compound; system; theory; remark; result
non-crystalline In-Zn oxide of metal composition In:Zn = 2:1; O atom (bonded to 2 In and 2 Zn at 1.95 to 2.20 Å), quenched, defect-free, sample ID 5; r²SCAN; "such values missed their lab check; a learned potential made the glass"; "quadrupole coupling C_Q of ¹⁷O -2.02 MHz; field-gradient asymmetry η 0.82"
non-crystalline In-Ga oxide of metal composition In:Ga = 2:1; "O atom (bonded to 2 In and 1 Ga; to 3 In and 1 Ga without the defect; 2.47 Å from the defect) at interstitial H (charge +1; as a hydroxyl; nearest metals In at 2.5 Å, In at 2.6 Å, In at 2.8 Å, Ga at 2.9 Å and In at 3.0 Å)"; r²SCAN; "such values missed their lab check; a learned potential made the glass; includes a lasting rearrangement of the glass"; "quadrupole coupling C_Q of ¹⁷O -3.05 MHz; field-gradient asymmetry η 0.61"
non-crystalline Ga-Zn oxide of metal composition Ga:Zn = 5:1; "O atom (bonded to 2 Ga and 1 Zn; 3.91 Å from the defect) at interstitial H (charge -1; as H on metal; nearest metals Zn at 1.7 Å, Ga at 1.7 Å, Zn at 2.8 Å, Ga at 3.1 Å and Ga at 3.1 Å)"; r²SCAN; "such values missed their lab check; a learned potential made the glass; usually not the lowest form at this charge"; "quadrupole coupling C_Q of ¹⁷O 5.77 MHz; field-gradient asymmetry η 0.30"
amorphous In-Ga-Zn oxide (In:Ga:Zn = 1:4:1); "O atom (bonded to 3 Ga; 3.35 Å from the defect) at interstitial H (charge -1; as H on metal; nearest metals Ga at 1.6 Å, Ga at 1.8 Å, Zn at 2.8 Å, Ga at 3.1 Å and In at 3.2 Å)"; HSE06 on r²SCAN geometries; "such values missed their lab check; a learned potential made the glass; usually not the lowest form at this charge"; quadrupole coupling C_Q of ¹⁷O 4.91 MHz
amorphous In-Ga-Zn oxide (In:Ga:Zn = 1:3:6); "O atom (bonded to 2 Ga and 2 Zn; 2.99 Å from the defect) at an O vacancy holding one H (charge -1; as H on metal; the missing O was bonded to 2 Ga and 2 Zn; nearest metals Zn at 1.8 Å, Zn at 2.2 Å, Ga at 2.7 Å, Ga at 3.1 Å and Ga at 3.4 Å)"; HSE06 on r²SCAN geometries; "such values missed their lab check; a learned potential made the glass; it may ionize in a larger cell; metals trap two of the electrons, and in HSE06 such forms are almost never as stable as charge +1"; quadrupole coupling C_Q of ¹⁷O -2.84 MHz
non-crystalline In-Ga oxide of metal composition In:Ga = 1:5; "O atom (of a hydroxyl; neighbours Ga at 1.87 Å (which has 5 O), In at 2.19 Å (6 O); H at 1.040 Å; 1.04 Å from the defect) at interstitial H (charge +1; as a hydroxyl; nearest metals Ga at 2.3 Å, Ga at 2.5 Å, In at 2.5 Å, Ga at 2.6 Å and Ga at 3.0 Å)"; r²SCAN; "such values missed their lab check; a learned potential made the glass; the sign means little, as η is near 1"; "quadrupole coupling C_Q of ¹⁷O -3.17 MHz; field-gradient asymmetry η 0.89"
a-In–Ga–Zn–O with cation ratio In:Ga:Zn = 2:3:1; "O atom (bonded to 1 In, 1 Ga and 1 Zn; 3.59 Å from the defect) at an O vacancy holding one H (charge +1; as H on metal; the missing O was bonded to 2 In and 1 Ga; nearest metals Ga at 1.9 Å, In at 1.9 Å, In at 2.5 Å, Ga at 2.9 Å and Zn at 3.0 Å)"; r²SCAN; "such values missed their lab check; a learned potential made the glass"; "quadrupole coupling C_Q of ¹⁷O -5.13 MHz; field-gradient asymmetry η 0.78"
non-crystalline Ga-Zn oxide of metal composition Ga:Zn = 1:5; "O atom (neighbours Zn at 1.97 Å (which has 4 O), Zn at 2.03 Å (4 O), Zn at 2.03 Å (4 O), Zn at 2.12 Å (4 O); 2.58 Å from the defect) at interstitial H (charge -1; as H on metal; nearest metals Zn at 1.5 Å, Zn at 2.0 Å, Zn at 2.7 Å, Zn at 2.8 Å and Zn at 3.0 Å)"; HSE06 on r²SCAN geometries; "such values missed their lab check; a learned potential made the glass; usually not the lowest form at this charge"; "quadrupole coupling C_Q of ¹⁷O 4.66 MHz; field-gradient asymmetry η 0.27"
a-In–Ga–Zn–O with cation ratio In:Ga:Zn = 3:1:1; "O atom (bonded to 1 In and 2 Ga; 3.95 Å from the defect) at an O vacancy holding two H (charge +2; as one H on metal and a hydroxyl; the missing O was bonded to 1 In and 2 Ga; nearest metals Ga at 1.9 Å, Ga at 2.2 Å, In at 2.8 Å, In at 3.4 Å and In at 3.5 Å)"; LAK on r²SCAN geometries; "such values missed their lab check; a learned potential made the glass"; quadrupole coupling C_Q of ¹⁷O 3.76 MHz
a-In–Ga–Zn–O with cation ratio In:Ga:Zn = 1:2:1; O atom (bonded to 1 In and 2 Ga at 1.83 to 2.14 Å) (the lower in coupling of 2 such), quenched, defect-free, sample ID 6; HSE06 on r²SCAN geometries; "such values missed their lab check; a learned potential made the glass; the sign means little, as η is near 1"; quadrupole coupling C_Q of ¹⁷O -4.80 MHz
non-crystalline Ga-Zn oxide of metal composition Ga:Zn = 1:2; "O atom (bonded to 2 Ga and 1 Zn; to 2 Ga and 2 Zn without the defect; 3.25 Å from the defect) at an O vacancy (charge +2; the missing O was bonded to 1 Ga and 2 Zn; nearest metals Zn at 1.9 Å, Ga at 2.2 Å, Zn at 2.6 Å, Ga at 3.2 Å and Ga at 3.9 Å)"; LAK on r²SCAN geometries; "such values missed their lab check; a learned potential made the glass; includes a lasting rearrangement of the glass"; quadrupole coupling C_Q of ¹⁷O 5.24 MHz
Ga2O3 with an amorphous structure; O atom (bonded to 3 Ga at 1.85 to 1.92 Å), quenched, defect-free, sample ID 8; HSE06 on r²SCAN geometries; "such values missed their lab check; a learned potential made the glass"; quadrupole coupling C_Q of ¹⁷O 4.78 MHz
amorphous In-Ga oxide (In:Ga = 3:1); "O atom (bonded to 2 In and 2 Ga; to 1 In and 2 Ga without the defect; 3.97 Å from the defect) at an O vacancy with one H 3.7 Å away (charge -1; as H on metal; the missing O was bonded to 2 In and 1 Ga; the metals nearest to the vacant site are In at 2.0 Å, In at 2.0 Å, In at 3.4 Å, In at 3.4 Å and In at 3.5 Å)"; HSE06 on r²SCAN geometries; "such values missed their lab check; a learned potential made the glass; metals trap two of the electrons, and in HSE06 such forms are almost never as stable as charge +1"; quadrupole coupling C_Q of ¹⁷O 2.30 MHz
amorphous In-Ga-Zn oxide (In:Ga:Zn = 2:1:2); "O atom (bonded to 1 Ga and 3 Zn; 2.77 Å from the defect) at an O vacancy holding one H (charge -1; as H on metal; the missing O was bonded to 1 In, 1 Ga and 1 Zn; nearest metals Ga at 1.8 Å, Zn at 1.9 Å, Zn at 2.5 Å, In at 2.7 Å and Ga at 3.6 Å)"; LAK on r²SCAN geometries; "such values missed their lab check; a learned potential made the glass; it may ionize in a larger cell; metals trap two of the electrons, and in HSE06 such forms are almost never as stable as charge +1"; quadrupole coupling C_Q of ¹⁷O -3.48 MHz
a-In–Ga–Zn–O with cation ratio In:Ga:Zn = 1:1:2; "O atom (bonded to 1 In, 1 Ga and 1 Zn; 3.18 Å from the defect) at an O vacancy holding two H (charge +2; as one H on metal and a hydroxyl; the missing O was bonded to 1 Ga and 2 Zn; nearest metals Ga at 1.9 Å, Zn at 2.0 Å, Zn at 2.5 Å, Ga at 3.3 Å and Zn at 3.4 Å)"; HSE06 on r²SCAN geometries; "such values missed their lab check; a learned potential made the glass"; quadrupole coupling C_Q of ¹⁷O 6.11 MHz
a-In–Ga–Zn–O with cation ratio In:Ga:Zn = 3:2:1; "O atom (bonded to 2 In and 2 Ga; 2.96 Å from the defect) at an O vacancy holding one H (charge +1; as H on metal; the missing O was bonded to 1 In, 1 Ga and 1 Zn; nearest metals Ga at 1.7 Å, In at 2.0 Å, Zn at 3.2 Å, Ga at 3.2 Å and In at 3.7 Å)"; LAK on r²SCAN geometries; "such values missed their lab check; a learned potential made the glass; includes a lasting rearrangement of the glass"; quadrupole coupling C_Q of ¹⁷O -2.76 MHz